Formula, Case, Functional, Remark, Result
Σ5 (210)[001] symmetric tilt grain boundary of Cu3Au-type Al3Sc with substitutional Ag on Sc sites, solute coverage 2.68 atoms/nm², DFT-r2SCAN, -, "shortest Ag-Al distance 2.57 Å; shortest Ag-Sc distance 2.97 Å; expansion normal to the boundary, relative to the clean one -0.02 Å"
gaseous Si(CF3)F, name: fluoro(trifluoromethyl)silicon, r2SCAN-D4//ωB97X-D3(BJ), not checked against measurements, vertical ionization energy 9.91 eV; adiabatic ionization energy 9.42 eV; vertical electron affinity 1.39 eV; anion vertical detachment energy 1.74 eV
low-cristobalite SiO2(101) with 4.9 single silanol groups per square nanometre, "reaction O-H* + SiMe3(NMe2) + H2O → O-SiMe3* + HNMe2 + H2O (first ligand exchange), surface cell area 1.63 nm²", ωB97M-V//r2SCAN+rVV10, r2SCAN+rVV10 missed its lab check on barriers; a lower path may exist, "activation barrier (from an intermediate) 0.48 eV; transition-state energy (relative to the separated reactants) -1.12 eV; reverse barrier (from the adsorbed products) 0.90 eV; overall barrier (largest rise from any state to a later one, desorption included) 1.01 eV"
amorphous In-Zn-O with In:Zn = 2:1, "In atom (bonded to 5 O; to 6 O without the defect; 2.24 Å from the defect) at an O vacancy holding one H (charge -1; as H on metal; the missing O was bonded to 3 In and 1 Zn; nearest metals Zn at 1.8 Å, In at 1.8 Å, In at 2.2 Å, Zn at 2.9 Å and In at 3.2 Å)", DFT-r2SCAN, "not checked against measurements; a learned potential made the glass; it may ionize in a larger cell; metals trap two of the electrons, and in HSE06 such forms are almost never as stable as charge +1; without the cell's charged background, about 0.2 eV higher per unit of positive charge; with the core hole its sign may differ", initial-state In 1s binding-energy shift (relative to its element's mean in the defect-free film) -0.03 eV; initial-state In 1s binding-energy shift (relative to the same atom without the defect) 0.15 eV